We ran TASK on an N vacancy near the interface of Si3N4 on GaN(1-100) (1.6 Å into the GaN from interface 2, at a site bonded to 4 Ga) (remark: one site in one model; one charge is only metastable; a charge may be bound only by the small cell; the same calculation in HSE06 missed its lab check) and found that its transition level above valence band of GaN (-2/-3) is 3.69 eV.
We ran HISS on a Ga vacancy near the SiO2/GaN interface, polar faces (3.9-Å depth in GaN relative to interface 2, (000-1) (N-polar) GaN face adjoining SiO2, bonded to 4 N atoms) (remark: one site in one model; a metastable level in HSE06; the defect moves or rebonds away from this site; the same calculation in HSE06 missed its lab check) and found that its transition level above valence band of GaN (+1/0) is 0.48 eV.
When near-interface O vacancy in Al2O3/GaN(0001) (1.1 Å into amorphous Al2O3 from interface 2 (N face, (000-1), of GaN)) is calculated with TASK (remark: one site in one model; one charge is only metastable; the defect moves or rebonds away from this site; a lower structure may be missing; the same calculation in HSE06 missed its lab check), the transition level above valence band of GaN (+2/+1) is 4.71 eV.